Computed values

| Formula | Symmetry | Functional | Result |
|---|---|---|---|
| AgAsO$_5$Zr | No. 15 | r2SCAN | DOS effective mass m$_d$* of the conduction band 0.49 m_0; CB effective density of states at 300 K 8.6e+18 cm^-3; energy distance from the lowest conduction band to the next 0.89 eV; effective hole mass 9.8 m_0; DOS effective mass m*$_{DOS}$ (holes) 10 m_0; N$_v$ at 300 K 8e+20 cm^-3 |
| CrMn$_2$Si | No. 225 | r2SCAN | average volume per atom 14 Å^3/atom |
| CsEuMnO3 | Cmcm | r2SCAN+U shifted to the HSE06 gap | n$_a$(589 nm) 1.18; refractive index n along [010] at λ = 589 nm 1.68; refractive index along the c axis at 589 nm 0.34 |
| AgBaPtSr | No. 216 | r2SCAN | plasma frequency ω$_p$ 4.24 eV; √⟨v_F²⟩ 5.85 ×10⁵ m/s; product of resistivity and mean free path 17.0 ×10⁻¹⁶ Ω m² |